First-principles data

We ran TASK on V_O+H+F near the interface of amorphous HfO2 on amorphous SiO2 (z = 1.2 Å into amorphous HfO2, with z = 0 at interface 1) (remark: one site in one model; shallow levels aren't counted) and found that its stable charge with the Fermi level at the VBM of amorphous HfO2 is 2 e and its stable charge with the Fermi level at the CBM of amorphous HfO2 is 0.00 e.